Calculated properties

Crystal & Symmetry & Method & Remark & Result \\
\hline
tetragonal Fe3AlN4 & #115 & DFT (r2SCAN) & - & site magnetic moment (max.) 3.26 μB; μ_0M 0.00 T \\
HfVO3 & R-3 & r2SCAN+U & - & site magnetic moment (max.) 2.22 μB; μ_0M 0.00 T; lowest energy among non-FM spin configurations, referenced to FM -113 meV per magnetic atom \\
monoclinic ZnV7O17 & #3 & r2SCAN+U & the magnetic order is undecided & site magnetic moment (max.) 0.67 μB; μ_0M 0.09 T; lowest energy among non-FM spin configurations, referenced to FM -1 meV per magnetic atom \\
GdIr3Sn2 & P6mm & DFT (r2SCAN) & the magnetic order is undecided & site magnetic moment (max.) 7.04 μB; μ_0M 0.00 T; absolute spin polarisation at the Fermi level 0.00 %; lowest energy among non-FM spin configurations, referenced to FM -1 meV per magnetic atom \\